Formula  Case  Functional  Remark  Q$_{Bader}$ of Hf (ground state) [e]  net Bader charge of the core-ionized hafnium atom, core-hole charge included [e]
monoclinic HfO$_{2}$(001) after amination, with bridge-bonded NH$_{2}$ at 3.8 nm⁻² and bridge-bonded OH at 3.8 nm⁻²  surface Hf atom (bonded to 5 O and N, and to O of the adsorbate; 1.2 Å below the adsorbate-free surface's top heavy atom) beside adsorbed atomic O, adsorption density 0.95 nm⁻²  r²SCAN on r²SCAN+rVV10 geometries  the surface is metastable, as it has a lower form; at best metastable, as a reacted form is lower; a bond of the surface opens  2.58  2.72